Calculated properties

According to MACE-MPA-0 (machine-learned potential), yttrium bismuthide (YBi) (Pm-3m) (remark: without LO-TO splitting) has an ω_max(Γ) of 85 cm^-1.
According to MACE-MPA-0 (machine-learned potential), Ni4EuSb2 (I4/mcm) has a Debye temperature derived from elastic moduli of 261.0 K.
According to GW (G₀W₀@r2SCAN), ordered GaCl0.5Br2.5 (Pm) (remark: doubtful: differences from other cells or methods may come from unequal k-meshes, smearings or other settings) has a calculated bandgap energy of 6.4 eV.
At the DFT-HSE06 level, Al6P2AsSb3 (P3m1) shows a ΔEf of -0.4 eV/atom.
According to DFT-PBEsol, MgZn2SSe2 (Cmc21) has an atomic volume of 22 Å³/atom.
According to DFT-HSE06, In3Np (Pm-3m) has a total magnetic moment per atom of 0.0 μB/atom.
According to DFT-HSE06, CuNiPtSc (Pmmm) has a calculated bandgap energy of 0.0 eV.
According to DFT-r2SCAN, ordered Mo3Sn0.5Si0.5 (P4/mmm) has a DOS within ~0.2 eV of EF of 0.759 states/eV per atom, a GH of 66.73 GPa, a Hill-averaged Young's modulus of 182.9 GPa, a stiffness matrix element C11 of 330.0 GPa, a stiffness matrix element C12 of 182.1 GPa and a stiffness matrix element C13 of 197.8 GPa.
According to AM05, PdKF3 (Pm-3m) has an atomic volume of 15 Å³/atom.
At the DFT-HSE06 level, PuRh2Si2 (I4/mmm) (+1% biaxial strain in the (100) plane) (remark: not the ground state) shows a calculated bandgap energy of 0.0 eV.
According to PBEsol+DMFT, GaPd2Mn (Fm-3m) has a long-time d-shell moment in the paramagnet (maximum over sites) of 3.896 μB and a largest instantaneous d-electron local moment of 3.990 μB.
At the HISS level, Zn2AgBa (R-3m) (remark: without LO-TO splitting) shows an ω_max(Γ) of 157 cm^-1.
At the DFT (LDA) level, RuBe4Ge (F-43m) shows an atomic volume of 9 Å³/atom.
According to rVV10, CBr2Te4 (Pna21) has an atomic volume of 33 Å³/atom.
According to PET-OMat-S (machine-learned potential), Cu2GeAs2 (I-42d) has a ΔEf of 0.1 eV/atom.
According to DFT-PBEsol, In2Os (Fddd) has a GH of 53.65 GPa, a Hill-averaged Young's modulus of 143.9 GPa, a Poisson's ratio (Voigt–Reuss–Hill average) of 0.341, a longitudinal sound speed in the polycrystalline material of 4.157 km/s, a transverse sound velocity vt of the polycrystalline aggregate of 2.042 km/s and a Debye temperature derived from elastic moduli of 260.2 K.
According to DFT-HSE06, ordered BePbS0.5Se1.5 (P3m1) has a volumetric mass density of 5.828 g/cm³, a mean NN distance of 2.442 Å, a unit cell dimension a of 3.815 Å, a unit cell dimension c of 15.85 Å and an average distance from the Be site to its 4 nearest neighbors of 2.284 Å.
At the HSE06+D3(BJ) level, C9H3Cl2NO2S (C2/c) shows a calculated minimum vertical band gap of 3.707 eV.
According to DFT-r2SCAN, ordered MgSe0.5Te0.5 (Cm) (Cm order) has a hole conductivity effective mass (directional harmonic mean) of 0.610 m₀ and a relative energy vs. P3m1 ordering of -3.656 meV atom⁻¹.
At the SevenNet-l3i5 (machine-learned potential) level, In5Co4Fe (P4/mmm) shows an atomic volume of 16 Å³/atom.
At the DFT-PBEsol level, Zn2Hg4MgS7 (Imm2) shows an atomic volume of 23 Å³/atom.
At the DFT-PBEsol level, Rb2Cu2TiS4 (P42/mcm) (remark: doubtful) shows a hole conductivity effective mass (directional harmonic mean) of 1.155 m₀.
At the PET-OMat-S (machine-learned potential) level, LaFeO3 (Imma) shows a GH of 71.47 GPa, a Hill-averaged Young's modulus of 185.7 GPa, a Poisson's ratio (Voigt–Reuss–Hill average) of 0.299, a longitudinal sound speed in the polycrystalline material of 6.225 km/s, a transverse sound velocity vt of the polycrystalline aggregate of 3.332 km/s and a Debye temperature derived from elastic moduli of 477.1 K. In the lab, LaFeO3 (Pnma) shows a Young's modulus of 213 GPa (ceramic).
At the DFT-r2SCAN level, Zr2TiCr2N5 (R3m) shows an atomic volume of 10 Å³/atom.